Computed values

1. cubic ZnSc$_{3}$O (space group Pm$\bar{3}$m): LDA density of states within about 0.4 eV of the Fermi level 0.535 states/eV per atom